Computed values

Si on Ga's site with added H near the interface of Si3N4 on the polar faces of GaN, 3.3 Å into the GaN from interface 1, the Ga face, (0001), of GaN against Si3N4 by DFT-HSE06 (remark: one site in one model; the passivant doesn't stay bonded at the defect; not checked against measurements) → binding energy (positive if bound) relative to interstitial H 4.9 Å into the GaN (Fermi level at the VBM of GaN) -0.38 eV, binding energy (positive if bound) relative to interstitial H 4.9 Å into the GaN (Fermi level at mid-gap of GaN) -0.38 eV